| crystal | system | method | remark | electronic contribution to the mean static polarizability [Å3] |
|---|---|---|---|---|
| gaseous ZrClI | name: chloroiodozirconium | ωB97M-V without VV10//ωB97X-D3(BJ) | not checked against measurements | 16.5 |
| gaseous NbF4 | name: niobium tetrafluoride | ωB97M-V without VV10//ωB97X-D3(BJ) | not checked against measurements | 5.65 |
| gaseous GaMe(NEt2) | name: (diethylamido)(methyl)gallium | ωB97M-V without VV10//ωB97X-D3(BJ) | not checked against measurements | 16.3 |
| gaseous MoCp(CO)3 | name: tricarbonyl(cyclopentadienyl)molybdenum | ωB97M-V without VV10//ωB97X-D3(BJ) | not checked against measurements | 20.6 |